Relaxed structures from a DFT study of OH adsorbed on Ru/Si-terminated CsCl-type RuSi(110) precovered with 12.3 Si per nm²

They can include metastable forms and reference structures, such as a clean host or a free molecule. Learned potentials proposed many of the starting structures, and made any amorphous part.

A slab (HORu32Si44), relaxed in rev-vdW-DF2 with the first 32 atoms held:
78
Lattice="10.1525 0 0 -3.3842 9.5719 0 0 0 25" pbc="T T F"
Ru 0.846 1.196 6
Si 3.384 1.196 6
Ru 5.922 1.196 6
Si 8.46 1.196 6
Si 0 3.59 6
Ru 2.538 3.59 6
Si 5.076 3.59 6
Ru 7.614 3.59 6
Ru -0.846 5.982 6
Si 1.692 5.982 6
Ru 4.23 5.982 6
Si 6.768 5.982 6
Si -1.692 8.375 6
Ru 0.846 8.375 6
Si 3.384 8.375 6
Ru 5.922 8.375 6
Si 0 0 8.072
Ru 2.538 0 8.072
Si 5.076 0 8.072
Ru 7.614 0 8.072
Ru -0.846 2.393 8.072
Si 1.692 2.393 8.072
Ru 4.23 2.393 8.072
Si 6.768 2.393 8.072
Si -1.692 4.786 8.072
Ru 0.846 4.786 8.072
Si 3.384 4.786 8.072
Ru 5.922 4.786 8.072
Ru -2.538 7.179 8.072
Si 0 7.179 8.072
Ru 2.538 7.179 8.072
Si 5.076 7.179 8.072
Ru 0.848 1.203 10.145
Si 3.377 1.206 10.142
Ru 5.916 1.182 10.128
Ru 2.513 3.595 10.125
Ru 7.614 3.582 10.123
Ru -0.855 5.984 10.126
Si -1.664 8.405 10.149
Ru 5.914 8.383 10.129
Si 8.443 1.198 10.158
Si -0.01 3.564 10.168
Si 5.101 3.613 10.15
Si 1.679 5.956 10.164
Ru 4.237 5.981 10.152
Si 6.791 5.998 10.152
Ru 0.853 8.367 10.152
Si 3.364 8.356 10.189
Si 0.026 0.009 12.124
Ru 4.292 2.518 12.123
Si 5.1 0.036 12.239
Ru 2.601 0.082 12.245
Si 6.787 2.371 12.249
Ru 9.217 2.357 12.239
Ru 0.735 4.709 12.193
Si 3.321 4.769 12.188
Ru 6.009 4.828 12.235
Si 8.437 4.774 12.218
Ru -2.501 7.246 12.182
Si 0.012 7.171 12.181
Si 5.093 7.154 12.188
Ru 4.211 9.528 12.213
Ru 2.513 7.093 12.263
Si 1.825 2.424 12.37
Si 5.011 3.376 14.219
Si 9.444 1 14.328
Si -2.163 8.954 14.29
Si 0.604 3.091 14.372
Si -0.223 5.335 14.477
Si 5.518 5.682 14.519
Si 7.769 6.536 14.521
Si 1.271 7.196 14.54
Si 3.644 7.296 14.478
Si 0.26 9.387 14.503
Si 7.288 0.096 14.632
Si 5.348 1.294 15.401
O 5.421 1.312 17.068
H 4.626 1.612 17.538

A slab (HORu32Si44), relaxed in rev-vdW-DF2 with the first 32 atoms held:
78
Lattice="10.1525 0 0 -3.3842 9.5719 0 0 0 25" pbc="T T F"
Ru 0.846 1.196 6
Si 3.384 1.196 6
Ru 5.922 1.196 6
Si 8.46 1.196 6
Si 0 3.59 6
Ru 2.538 3.59 6
Si 5.076 3.59 6
Ru 7.614 3.59 6
Ru -0.846 5.982 6
Si 1.692 5.982 6
Ru 4.23 5.982 6
Si 6.768 5.982 6
Si -1.692 8.375 6
Ru 0.846 8.375 6
Si 3.384 8.375 6
Ru 5.922 8.375 6
Si 0 0 8.072
Ru 2.538 0 8.072
Si 5.076 0 8.072
Ru 7.614 0 8.072
Ru -0.846 2.393 8.072
Si 1.692 2.393 8.072
Ru 4.23 2.393 8.072
Si 6.768 2.393 8.072
Si -1.692 4.786 8.072
Ru 0.846 4.786 8.072
Si 3.384 4.786 8.072
Ru 5.922 4.786 8.072
Ru -2.538 7.179 8.072
Si 0 7.179 8.072
Ru 2.538 7.179 8.072
Si 5.076 7.179 8.072
Ru 7.633 3.572 10.124
Ru -0.825 5.971 10.133
Ru 4.214 5.974 10.121
Si 6.809 6.005 10.123
Si 3.362 8.346 10.143
Si -1.653 8.427 10.149
Ru 0.848 8.393 10.142
Ru 5.913 8.385 10.107
Ru 0.845 1.194 10.17
Si 3.409 1.233 10.193
Ru 5.935 1.199 10.18
Si 8.44 1.167 10.156
Si -0.033 3.565 10.192
Ru 2.507 3.582 10.168
Si 5.089 3.616 10.163
Si 1.673 5.947 10.151
Ru 6.009 4.907 12.134
Si 5.132 7.167 12.119
Ru -2.485 7.261 12.132
Si 1.68 2.384 12.216
Ru 4.315 2.535 12.25
Si 6.752 2.552 12.237
Si 3.346 4.798 12.186
Si 8.422 4.767 12.243
Ru 2.467 7.086 12.193
Si 0.006 7.159 12.168
Si 6.757 9.535 12.203
Si 1.704 9.569 12.212
Ru 2.616 0.076 12.278
Ru 9.179 2.209 12.26
Ru 0.713 4.697 12.29
Ru 4.186 9.379 12.273
Si 7.674 1.252 14.24
Si 5.177 5.746 14.257
Si 3.93 7.845 14.261
Si -2.001 6.865 14.416
Si -0.107 1.595 14.525
Si 5.275 1.927 14.496
Si 1.295 3.595 14.529
Si 3.796 3.762 14.519
Si 1.595 7.52 14.477
Si -1.894 9.27 14.484
Si 3.84 0.03 14.554
Si 0.119 5.663 14.571
O 6.708 6.148 15.335
H 6.494 6.618 16.168

A slab (HORu32Si44), relaxed in rev-vdW-DF2 with the first 32 atoms held:
78
Lattice="10.1525 0 0 -3.3842 9.5719 0 0 0 25" pbc="T T F"
Ru 0.846 1.196 6
Si 3.384 1.196 6
Ru 5.922 1.196 6
Si 8.46 1.196 6
Si 0 3.59 6
Ru 2.538 3.59 6
Si 5.076 3.59 6
Ru 7.614 3.59 6
Ru -0.846 5.982 6
Si 1.692 5.982 6
Ru 4.23 5.982 6
Si 6.768 5.982 6
Si -1.692 8.375 6
Ru 0.846 8.375 6
Si 3.384 8.375 6
Ru 5.922 8.375 6
Si 0 0 8.072
Ru 2.538 0 8.072
Si 5.076 0 8.072
Ru 7.614 0 8.072
Ru -0.846 2.393 8.072
Si 1.692 2.393 8.072
Ru 4.23 2.393 8.072
Si 6.768 2.393 8.072
Si -1.692 4.786 8.072
Ru 0.846 4.786 8.072
Si 3.384 4.786 8.072
Ru 5.922 4.786 8.072
Ru -2.538 7.179 8.072
Si 0 7.179 8.072
Ru 2.538 7.179 8.072
Si 5.076 7.179 8.072
Ru 7.636 3.57 10.123
Ru -0.825 5.973 10.133
Ru 4.21 5.975 10.117
Si 6.808 6.004 10.119
Si 3.363 8.348 10.143
Ru 0.848 8.393 10.145
Ru 5.913 8.386 10.107
Ru 0.847 1.192 10.172
Si 3.408 1.232 10.197
Ru 5.935 1.2 10.182
Si 8.441 1.168 10.158
Si -0.031 3.566 10.194
Ru 2.507 3.582 10.17
Si 5.087 3.614 10.16
Si 1.674 5.949 10.153
Si -1.654 8.424 10.152
Ru 6.002 4.903 12.122
Si 5.132 7.165 12.116
Ru -2.492 7.255 12.134
Si 1.68 2.384 12.218
Si 6.754 2.553 12.236
Si 3.35 4.801 12.185
Si 8.421 4.773 12.236
Ru 2.473 7.089 12.195
Si 0.005 7.16 12.172
Si 6.761 9.535 12.205
Si 1.706 9.567 12.212
Ru 2.614 0.07 12.285
Ru 9.184 2.212 12.262
Ru 4.314 2.534 12.252
Ru 0.715 4.704 12.292
Ru 4.191 9.382 12.274
Si 7.68 1.255 14.239
Si 5.182 5.754 14.255
Si 3.942 7.852 14.266
Si -2.007 6.894 14.424
Si -0.104 1.606 14.53
Si 5.281 1.934 14.496
Si 1.295 3.607 14.53
Si 3.8 3.77 14.521
Si 1.606 7.53 14.481
Si -1.884 9.293 14.506
Si 3.848 0.039 14.558
Si 0.117 5.68 14.571
O 6.733 6.137 15.351
H 7.008 5.374 15.901

A slab (HORu32Si44), relaxed in rev-vdW-DF2 with the first 32 atoms held:
78
Lattice="10.1525 0 0 -3.3842 9.5719 0 0 0 25" pbc="T T F"
Ru 0.846 1.196 6
Si 3.384 1.196 6
Ru 5.922 1.196 6
Si 8.46 1.196 6
Si 0 3.59 6
Ru 2.538 3.59 6
Si 5.076 3.59 6
Ru 7.614 3.59 6
Ru -0.846 5.982 6
Si 1.692 5.982 6
Ru 4.23 5.982 6
Si 6.768 5.982 6
Si -1.692 8.375 6
Ru 0.846 8.375 6
Si 3.384 8.375 6
Ru 5.922 8.375 6
Si 0 0 8.072
Ru 2.538 0 8.072
Si 5.076 0 8.072
Ru 7.614 0 8.072
Ru -0.846 2.393 8.072
Si 1.692 2.393 8.072
Ru 4.23 2.393 8.072
Si 6.768 2.393 8.072
Si -1.692 4.786 8.072
Ru 0.846 4.786 8.072
Si 3.384 4.786 8.072
Ru 5.922 4.786 8.072
Ru -2.538 7.179 8.072
Si 0 7.179 8.072
Ru 2.538 7.179 8.072
Si 5.076 7.179 8.072
Ru 5.928 1.205 10.125
Si 8.447 1.177 10.134
Ru 7.64 3.582 10.114
Ru 4.22 5.963 10.133
Si 6.795 5.998 10.135
Si 3.356 8.349 10.113
Ru 0.835 8.387 10.144
Ru 5.916 8.378 10.095
Ru 0.867 1.191 10.162
Si 3.403 1.236 10.186
Si -0.016 3.578 10.218
Ru 2.504 3.609 10.194
Si 5.091 3.626 10.161
Ru -0.815 5.969 10.17
Si 1.69 5.971 10.168
Si -1.667 8.409 10.165
Si 5.064 7.162 12.094
Si 5.088 0 12.171
Ru 9.218 2.247 12.223
Si 1.711 2.395 12.214
Ru 4.345 2.511 12.193
Si 6.783 2.475 12.199
Si 8.446 4.751 12.233
Ru 6.056 4.853 12.181
Ru 2.504 7.14 12.205
Si -0.023 7.16 12.217
Ru -2.538 7.282 12.16
Ru 4.181 9.473 12.167
Si 6.756 9.556 12.174
Ru 2.618 0.077 12.29
Ru 0.764 4.716 12.372
Si 3.276 4.79 12.362
Si 4.095 8.014 14.237
Si 7.64 1.129 14.257
Si 4.576 4.271 14.33
Si 5.935 6.278 14.265
Si 3.913 0.184 14.545
Si -0.224 1.619 14.525
Si 5.385 2.066 14.457
Si -2.023 7.082 14.543
Si 1.728 7.662 14.494
Si -1.833 9.461 14.515
Si 0.889 3.698 14.639
Si 0.111 5.918 14.615
O 2.253 3.543 15.617
H 2.441 2.626 15.9

A slab (HORu32Si44), relaxed in rev-vdW-DF2 with the first 32 atoms held:
78
Lattice="10.1525 0 0 -3.3842 9.5719 0 0 0 25" pbc="T T F"
Ru 0.846 1.196 6
Si 3.384 1.196 6
Ru 5.922 1.196 6
Si 8.46 1.196 6
Si 0 3.59 6
Ru 2.538 3.59 6
Si 5.076 3.59 6
Ru 7.614 3.59 6
Ru -0.846 5.982 6
Si 1.692 5.982 6
Ru 4.23 5.982 6
Si 6.768 5.982 6
Si -1.692 8.375 6
Ru 0.846 8.375 6
Si 3.384 8.375 6
Ru 5.922 8.375 6
Si 0 0 8.072
Ru 2.538 0 8.072
Si 5.076 0 8.072
Ru 7.614 0 8.072
Ru -0.846 2.393 8.072
Si 1.692 2.393 8.072
Ru 4.23 2.393 8.072
Si 6.768 2.393 8.072
Si -1.692 4.786 8.072
Ru 0.846 4.786 8.072
Si 3.384 4.786 8.072
Ru 5.922 4.786 8.072
Ru -2.538 7.179 8.072
Si 0 7.179 8.072
Ru 2.538 7.179 8.072
Si 5.076 7.179 8.072
Si 5.088 3.623 10.143
Ru 7.657 3.557 10.119
Ru -0.838 5.973 10.146
Ru 4.205 5.973 10.11
Si 6.813 6.027 10.119
Si 3.35 8.334 10.132
Ru 0.836 8.385 10.141
Ru 5.918 8.373 10.116
Ru 0.817 1.207 10.192
Si 3.413 1.232 10.177
Ru 5.937 1.186 10.158
Si 8.434 1.161 10.172
Si -0.019 3.576 10.185
Ru 2.517 3.577 10.166
Si 1.67 5.945 10.155
Si -1.66 8.426 10.171
Ru 6.037 4.925 12.09
Si 5.084 0.009 12.221
Si 1.718 2.408 12.224
Ru 4.34 2.529 12.224
Si 6.733 2.608 12.15
Si 3.366 4.806 12.206
Ru 2.461 7.072 12.193
Si 5.08 7.137 12.155
Si -0.005 7.166 12.177
Ru -2.486 7.291 12.197
Ru 4.167 9.365 12.242
Si 6.732 9.535 12.173
Ru 2.625 0.114 12.259
Ru 9.135 2.191 12.347
Ru 0.726 4.683 12.274
Si 8.443 4.778 12.268
Si 7.495 1.257 14.098
Si 5.55 5.86 14.345
Si 3.941 7.82 14.266
Si 0.153 1.549 14.406
Si -1.965 9.044 14.386
Si 5.184 1.867 14.512
Si 1.441 3.641 14.544
Si 3.977 3.905 14.485
Si 1.566 7.443 14.471
Si 0.391 9.515 14.531
Si 0.038 5.58 14.554
Si -2.273 6.635 14.563
O 8.696 1.281 15.463
H 8.643 0.535 16.1
